DFT results

Formula, Symmetry, System, Theory, Theoretical VBM–CBM gap [eV]
Ir1 Mg1 Sn2, No. 63, "+3% uniaxial deformation along [001], cell otherwise fixed", r2SCAN meta-GGA, 0.00